{"compound": "α-Tl", "system": "Sn_Tl center, 1 in every 36 substituted", "method": "PBE+D3(BJ)", "remark": "doubtful: it includes the strain energy of another functional's geometry", "substitution energy [eV]": 0.00}